1. supported Pt_4 cluster on a single layer of MoS₂, most stable configuration found, no reaction with the surface: rev-vdW-DF2 (remark: the same calculation in r2SCAN+rVV10 missed its lab check; the program warned about an electronic state) Eb/n relative to isolated gas-phase atoms (positive = bound) 3.94 eV
2. Cu_2 cluster on OH/H-terminated Si(100)-(2×1) (one OH and one H per dimer, all OH on the same side of the dimer row), most stable configuration found, no reaction with the surface: HSE06+D3(BJ)//r²SCAN+rVV10 (remark: the same calculation in r2SCAN+rVV10 missed its lab check; an atom lies within the surface) Eb/n relative to isolated gas-phase atoms (positive = bound) 2.13 eV